First-principles data

We ran r²SCAN on tetragonal Ta5MoMn4 [P4/mmm] and found that its per-atom electron population of the occupied Ta(5d) states is 4.0, its DOS-weighted average of E − E_F over occupied Ta 5d states is -2.62 eV, its per-atom electron population of the occupied Mo(4d) states is 5.4, its DOS-weighted average of E − E_F over occupied Mo 4d states is -2.23 eV, its per-atom electron population of the occupied Mn(3d) states is 6.0 and its DOS-weighted average of E − E_F over occupied Mn 3d states is -1.78 eV.